lanthanum at the Σ5 (310)[001] symmetric tilt grain boundary in fcc copper, replacing Cu at the most open boundary site, coverage of one solute atom per 0.81 nm² | r2SCAN meta-GGA (remark: this method missed its lab check) | energy of the segregated solute minus that of the solute on a substitutional site in bulk Cu: -2.64 eV